Calculated properties

[rVV10] WTeSe₄ (P2/m) (remark: doubtful: the cell and its end members may not have kept one structure): ΔH_mix relative to TeSe₂ (R3̄m) and WSe₂ (R3̄m) = 82.33 meV per atom